monoclinic ZrO2 (P21/c), La on Zr's site next to Si on Zr's site, charge 0, spin 1/2, about C1 symmetry by PBEsol on HSE06 geometries (remark: a lower, rearranged state exists) -> net spin on all the La atoms 0.01 electrons, net spin on all the O atoms 1.00 electrons, net spin on all the Si atoms 0.00 electrons, net spin on all the Zr atoms -0.02 electrons
hexagonal La2O3 (P-3m1), Ti at the La position, +2 charge state, S = 1/2, symmetry close to Cs by DD-PBE0 on HSE06 geometries -> net spin on all the La atoms 0.00 electrons, net spin on all the O atoms 1.01 electrons, net spin on all the Ti atoms -0.01 electrons